Computed values

Bi<sub>2</sub>SmO<sub>4</sub>Br (space group P4/mmm, tetragonal); r2SCAN; crystal elongation from the Wulff construction 1; flatness of the equilibrium crystal habit 1.89; fractional area of the dominant set of symmetry-equivalent faces on the Wulff polyhedron 48 %; area-weighted mean surface energy from the Wulff construction 0.54 J/m²; formation energy E<sub>f</sub> of 5 nm NPs -2.064 eV/atom; ECS sphericity 0.87
ZnGeSbAs (space group Cc, monoclinic); a search for surface states (r2SCAN+rVV10) (remark: may differ on a face or cut of like energy; a narrow gap among heavy atoms, without spin-orbit coupling); computed surface electronic gap from a semilocal exchange-correlation functional 0.19 eV
pyrochlore In<sub>2</sub>Pt<sub>2</sub>O<sub>7</sub>; r2SCAN; V/N 11.3 A^3/atom
La2CSe (space group R-3m); HSE06; formation energy -1.16 eV/atom
LaAs2P3 (space group P21/m); r2SCAN+rVV10; density 4.78 g/cm³; energy relative to competing phases 56 meV/atom; atomisation energy per atom 4.12 eV/atom
Cd<sub>11</sub>ReAs<sub>24</sub> (space group P2, monoclinic); r2SCAN+rVV10 (remark: the magnetic order is undecided); maximum local moment m<sub>max</sub> 0.56 μB; magnetization 0.00 T; unsigned degree of spin polarisation at E<sub>F</sub> 0.00 %; energy change from FM to the most stable non-FM ordering -2 meV per magnetic atom
Ru<sub>5</sub>Ni (space group Amm2, orthorhombic); r2SCAN; density 11.95 g/cm³; energy relative to competing phases 62 meV/atom; atomisation energy per atom 5.95 eV/atom; electronic density of states at the Fermi level N(E<sub>F</sub>) 0.85 per eV per atom
LiMg6CrO8 (space group P4/mmm); HSE06; formation energy -2.65 eV/atom
(11-20) RbGe<sub>3</sub>NbO<sub>9</sub> surface (space group P-6c2, hexagonal); r2SCAN (remark: perhaps lowered by a distortion); E<sub>surf</sub> 1.28 J/m²
Ga3SiCN3 (space group Pmn21); HSE06; computed smallest valence-to-conduction band separation at the same k-point 3.49 eV
beta-gallium monosulfide (space group P6<sub>3</sub>/mmc, hexagonal), H interstitial (H<sub>i</sub>); r2SCAN+rVV10, against HSE06's band edges; deepest defect transition level, from the nearer of the VBM and CBM 1.17 eV; donor CTL below the CB minimum 1.23 eV; acceptor level above the VBM 1.17 eV; H⁺ interstitial formation energy at the valence band edge 0.83 eV
Pd<sub>48</sub>AsP<sub>15</sub> (space group Cm, monoclinic); r2SCAN; V/N 14.7 A^3/atom
YSi<sub>3</sub> (space group I4/mmm, tetragonal), Se interstitial (Se<sub>i</sub>); r2SCAN; ΔV<sub>rel</sub>(Se_i) 33.0 Å3; Δμ<sub>tot</sub> of the cell upon incorporation of a single Se atom 0.00 μB
H<sub>3</sub>AsO<sub>3</sub> (arsenious acid) (space group R3, rhombohedral); r2SCAN+rVV10; position of the hole polaron level relative to the valence band edge 2.48 eV; hole self-trapping energy 0.781 eV
Ta2Pt3S8 (space group Pbam), (010) surface; r2SCAN+rVV10; E<sub>surf</sub> 0.46 J/m²
(100) defect chalcopyrite manganese gallium sulfide surface; r2SCAN; E<sub>surf</sub> 0.64 J/m²